Computed values

AsB2N (C2), ultrathin sheet, 1 layer by rev-vdW-DF2 → electron affinity (EA) 4.17 eV
HfN4Ti2Zr (P4mm), substitutional Pb on the Ti site (site 2 of 2), 1 in 8 by HSE (remark: doubtful: it includes the strain energy of another functional's geometry) → substitutional energy 7.84 eV